DFT results

compound  symmetry  system  method  remark  result
L21 Pd2MnAl  -  -  DFT (r2SCAN)  metallic, and in good metals electrons carry most of the heat  ratio of bulk to shear moduli (K/G) 3.86; longitudinal acoustic velocity 4.97 km s⁻¹; transverse elastic wave velocity v_t 2.18 km s⁻¹; mean sound velocity v_m 2.46 km s⁻¹; Θ_D 301 K; amorphous limit of the lattice thermal conductivity 0.87 W m⁻¹ K⁻¹
CoNi4Zn  P4/mmm  -  DFT (r2SCAN)  -  reflectivity at 450 nm 63 %; reflectivity at 550 nm 63 %; reflectivity at 633 nm 67 %; reflectivity at 650 nm 68 %
Ni2ZrTe3  P21/m  -  r²SCAN+rVV10  -  electron occupation of the 5p subshell per tellurium atom 4.3; occupied Te 5p band centre relative to E_F -3.21 eV
Ag4Zn3  P6/mmm  -  DFT (r2SCAN)  -  plasma frequency ω_p 7.90 eV; square root of the mean-square Fermi velocity 10.7 ×10⁵ m/s; ρλ 8.83 ×10⁻¹⁶ Ω m²; ω_p,min 7.42 eV; max. plasma freq. 8.14 eV; resistivity–mean free path product along the best axis 8.34 ×10⁻¹⁶ Ω m²
Sc2HgTl  Fm-3m  -  DFT (r2SCAN)  -  imaginary part of the interband dielectric function at 3 eV 12; imaginary part of the interband dielectric function at 5 eV 13
TlBa2Ca3Cu4O11  Pmm2  -  DFT (r2SCAN)  -  average QTAIM atomic volume of Tl 19.0 Å³; average QTAIM atomic volume of Ba 21.8 Å³; average QTAIM atomic volume of Ca 11.0 Å³; average QTAIM atomic volume of Cu 10.5 Å³; average QTAIM atomic volume of O 12.8 Å³
Ag6In3Al  P2_1/m  -  DFT (r2SCAN)  -  electron occupation of the 3p subshell per aluminum atom 2.5; occupied Al 3p band centre relative to E_F -3.68 eV
Nb5Pt  Cmmm  -  DFT (r2SCAN)  -  incompressibility 199 GPa
Tl4PbTe3  I4/mcm  -  r²SCAN+rVV10 shifted to the HSE06 gap  -  static refractive index n(0) 4.40; ion-clamped dielectric constant 19.3; real part of the complex refractive index at 589 nm 5.92; birefringence Δn at long wavelengths 0.048; birefringence at a wavelength of 589 nm 0.251; lowest photon energy with direct absorption coefficient α_dir ≥ 1 μm⁻¹ 1.13 eV
Y3Pt8Zn  R3m  -  DFT (r2SCAN)  -  reflectance dip wavelength 660 nm; R at the reflectance dip 50 %
La2Pd6SiB  R-3m  -  DFT (r2SCAN)  -  imaginary part of the interband dielectric function at 3 eV 9.9; imaginary part of the interband dielectric function at 5 eV 8.4
SrCa3Mn3TiO12  Amm2  -  r²SCAN+U shifted to the HSE06 gap  -  static refractive index n(0) 2.45; ion-clamped dielectric constant 6.01; real part of the complex refractive index at 589 nm 2.69; birefringence Δn at long wavelengths 0.022; birefringence at a wavelength of 589 nm 0.055; lowest photon energy with direct absorption coefficient α_dir ≥ 1 μm⁻¹ 2.50 eV
Au3Sn2Sb2  C2/m  -  r²SCAN+rVV10  -  electron occupation of the 5d subshell per gold atom 9.6; occupied Au 5d band centre relative to E_F -5.22 eV; electron occupation of the 5s subshell per tin atom 1.8; occupied Sn 5s band centre relative to E_F -7.00 eV; electron occupation of the 5p subshell per tin atom 2.5; occupied Sn 5p band centre relative to E_F -3.37 eV
Sc2MgH2  I4/mmm  -  DFT (r2SCAN)  -  nearest-neighbour bond length d(Sc–H) 2.05 Å; nearest-neighbour bond length d(Sc–Mg) 3.14 Å
Sr2CuRuO6  I4/m  -  r²SCAN+U  -  formation energy from the elements -1.96 eV atom⁻¹
TiAl3-type TaPd3  -  -  DFT (r2SCAN)  -  CIELAB lightness 78; CIELAB a* 2; b* -2; C* (CIELAB color) 3
PdPtZnAl  F-43m  -  DFT (r2SCAN)  metallic, and in good metals electrons carry most of the heat  ratio of bulk to shear moduli (K/G) 5.94; longitudinal acoustic velocity 4.41 km s⁻¹; transverse elastic wave velocity v_t 1.64 km s⁻¹; mean sound velocity v_m 1.86 km s⁻¹; Θ_D 229 K; amorphous limit of the lattice thermal conductivity 0.73 W m⁻¹ K⁻¹
Bi2WO6  Aea2  -  DFT (r2SCAN)  -  energy offset between the first and second valence bands 0.25 eV
CaAg2AlF8  P2/m  -  DFT (r2SCAN)  -  incompressibility 33 GPa
CsLiUCl6  P312  -  hybrid DFT (HSE06)  -  magnitude of the largest U magnetic moment within atomic spheres 1.87 μB
Sc3RuGa2AlGe2  Amm2  -  DFT (r2SCAN)  -  unscreened Drude plasma frequency ħω_p 2.14 eV; lowest principal unscreened plasma frequency 1.86 eV; ħω of the lowest plasmon 16.07 eV; total solar absorptance of an opaque surface 50 %; luminous transmittance of a 10 nm thick film 22 %; hyperbolic spectral bandwidth Δ(ħω) 0.00 eV
CoGaAl2  Cmcm  -  DFT (r2SCAN)  -  electron occupation of the 3p subshell per aluminum atom 2.2; occupied Al 3p band centre relative to E_F -4.46 eV
La2CrC2  C2/m  -  DFT (r2SCAN)  -  occupied C 2p band centre relative to E_F -2.49 eV
Nb6FeRu  I4/mmm  ruthenium-99 Mössbauer spectra  DFT (r2SCAN)  -  δ_IS (Ru, rel. to Ru metal) 0.18 mm/s; quadrupole coupling eQV_zz at the Ru site -0.61 mm/s; V_zz at the Ru nucleus -7.85 ×10²¹ V/m²; quadrupole asymmetry parameter for ruthenium 0.00